Computed values

formula & space group & case & theory & V/N [Å³ per atom] \\
\hline
AuCoP & P4/nmm & - & PET-OMat-S (machine-learned potential) & 14.2 \\
ScTiRh & P-62m, #189 & - & DFT-HSE06 & 18.0 \\
CrCu8 & I4/mmm & - & DFT-r2SCAN & 11.9 \\
Zn$_{4}$TeS$_{3}$ & P6$_{3}$mc, #186 & - & PET-OMat-S (machine-learned potential) & 22.4 \\
TlPbFCl2 & P2_1/m, No. 11 & - & rev-vdW-DF2 & 27.8 \\
TaNi$_{2}$Si$_{2}$ & I4/mmm, #139 & under an applied pressure of 10 GPa & WC & 12.2 \\
AgAuO$_{2}$ & Pmmm, #47 & - & DFT (LDA) & 14.2 \\
BaCaZn & P4/nmm, #129 & - & DFT-r2SCAN & 36.3 \\